DFT results

Calculations on Sn₂CoPdAg₄ [Pm] with PBE (remark: doubtful: it relaxed to a cell whose proportions differ from the given one's by over 8%) yield a density of electronic states g(E) within roughly 0.2 eV on either side of the Fermi level of 0.585 states/eV per atom, a spin polarisation of the electronic states near the Fermi level of -41.22 % and a max. atomic spin moment ms of 1.532 μB.